* monoclinic HfO2 (P21/c), Ca on Hf's site, charge -1, spin 1/2, about C1 symmetry, nucleus: O with 2 Hf at 1.96 to 2.04 Å and 1 Ca at 2.20 Å, 2.93 Å from the atom with the most spin: DD-PBE0 on HSE06 geometries (remark: this charge is never the stable one) a_iso(¹⁷O) -3.69 MHz, axial component of the ¹⁷O hyperfine tensor, (A∥ − A_iso)/2 -3.26 MHz, e²qQ/h for ¹⁷O 1.63 MHz, Voronoi atomic spin population ρ 0.018 electrons
* alpha-alumina, substitutional F on the O site complexed with substitutional Hf on the Al site, charge +1, spin 1/2, about C1 symmetry, nucleus: O with 4 Al at 1.83 to 2.01 Å, 3.48 Å from the atom with the most spin: DD-PBE0 on HSE06 geometries a_iso(¹⁷O) -16.3 MHz, axial component of the ¹⁷O hyperfine tensor, (A∥ − A_iso)/2 -1.69 MHz, e²qQ/h for ¹⁷O 2.15 MHz, Voronoi atomic spin population ρ 0.015 electrons
* m-zirconia, substitutional Si on the Zr site complexed with substitutional Sr on the Zr site, charge -1, spin 1/2, about C1 symmetry, nucleus: O with 1 O at 2.11 Å and 3 Zr at 2.17 to 2.27 Å, with the most spin: r²SCAN on HSE06 geometries (remark: this charge is never the stable one; in a test radical the isotropic part was over 25% off the all-electron value) a_iso(¹⁷O) -105 MHz, axial component of the ¹⁷O hyperfine tensor, (A∥ − A_iso)/2 -101 MHz
* ordered Hf₀.₅Zr₀.₅O₂ (Pc), substitutional Au on the Hf site, polar orthorhombic phase, Hf and Zr in alternate (001) planes, charge 0, spin 1/2, about C1 symmetry, nucleus: O with 1 Au at 2.04 Å, 2 Zr at 2.20 to 2.31 Å and 1 Hf at 2.29 Å, 2.85 Å from the atom with the most spin: DD-PBE0 on HSE06 geometries a_iso(¹⁷O) -7.29 MHz, axial component of the ¹⁷O hyperfine tensor, (A∥ − A_iso)/2 -4.69 MHz, e²qQ/h for ¹⁷O -6.96 MHz, Voronoi atomic spin population ρ 0.025 electrons